Simulation summary

Calculations on NaRb₂NF₆ in Fm3̄m with PBEsol yield an electron effective mass of 1.44 m0.

Calculations on C4H10N4O2 in P-1 (at 1 GPa) with LDA (remark: doubtful: the cells may differ in a second way, such as a distortion that only some of them made, so their differences needn't come from the stated change) yield an electron effective mass of 2.03 m0.

With r2SCAN+D3(BJ), we obtain for P₄SeO₇ in P1̄ an electron effective mass of 1.24 m0.

With HISS, we obtain for CTe₂ (carbon ditelluride) in Pa3̄ (remark: doubtful: the result may have an error that comes from the set-up or the analysis) an electron effective mass of 1.66 m0.

With PBEsol, we obtain for Al4ZrTiO10 in Amm2 an electron effective mass of 3.87 m0.

With WC, we obtain for Al₂MgSe₄ in Ima2 (C2 ordering) an electron effective mass of 0.19 m0.

With r2SCAN+D4, we obtain for C₂H₁₂N₁₂O₄ in C2/c (at 3 gigapascals) an electron effective mass of 7.10 m0.

Calculations on C₁₆H₁₀ZnN₄O₂ in P1̄ (at 3 gigapascals) with r2SCAN+D3(BJ) (remark: doubtful) yield an electron effective mass of 5.89 m0.

Calculations on CH₄N₂Se in P2₁2₁2 with rVV10 yield an electron effective mass of 1.22 m0.

With r²SCAN, we obtain for Bi₂Sr₂O₂Se₃ in C2/m ((001) plane strained biaxially by +1.5%) (remark: doubtful) an electron effective mass of 0.34 m0.

With r2SCAN+rVV10, we obtain for Ge₄Sb₂S₇ in R3̄m (ε = -3% along [11̄00], all other strain components zero) (remark: doubtful: the gap is so narrow that the bands may be inverted) an electron effective mass of 0.25 m0.

With GLLB-SC, we obtain for K₂PtI₆ (potassium hexaiodoplatinate) in P4/mnc (remark: doubtful) an electron effective mass of 0.74 m0.

Calculations on C34H20F4O2 in P-1 (at 3 GPa) with r2SCAN+rVV10 (remark: doubtful) yield an electron effective mass of 1.90 m0.

With vdW-DF-C09, we obtain for MnCaF₆ in Fm3̄m (remark: doubtful) an electron effective mass of 4.71 m0.

Calculations on TiCu₂Se₂Te in Imm2 with r²SCAN yield an electron effective mass of 1.53 m0.

With r²SCAN, we obtain for ZnCa₄O₅ in I4 an electron effective mass of 0.43 m0.

With r²SCAN, we obtain for BeO in Fm-3m an electron effective mass of 0.44 m0.

Calculations on POF in P2₁ with r2SCAN+D3(BJ) (remark: doubtful) yield an electron effective mass of 1.68 m0.

Calculations on K₂Ti₄O₉ (potassium tetratitanate) in C2/m (+1.2% strain applied along the [010] axis) with HSE06 yield an electron effective mass of 2.52 m0.

Calculations on CO2 in Pbcn (at 2 GPa) with r2SCAN+D3(BJ) yield an electron effective mass of 0.73 m0.

With EV93, we obtain for InGa3Al4N8 in P3m1 (+1.5% uniaxial strain along [0001]) an electron effective mass of 0.32 m0.

Calculations on Au₃YO₆ in C2/m with r²SCAN yield an electron effective mass of 2.26 m0.

With r²SCAN, we obtain for Ga₂In₃P₄As in I4̄m2 (at 6 gigapascals) an electron effective mass of 0.13 m0.

Calculations on GdNbO₄ (gadolinium niobate) in I4₁/a with r²SCAN yield an electron effective mass of 1.94 m0.